first TS on the Si–O cleavage pathway for attack of HF together with H3O⁺ on the SiO2 model cluster Si(OH)3-OSi(OSiH3)3 in water, 3 further explicit waters, etchant at 1 mol/L, its parts already together, associative path; at this point: Si-F forms and H transfer by B3LYP-D4/C-PCM → Si–O_LG distance (LG: leaving group) 1.635 Å, abs(ν_imag) 191 cm^-1, internuclear distance of the nascent Si–F bond 2.123 Å, ∠(incoming group···central atom–leaving group) 82 degrees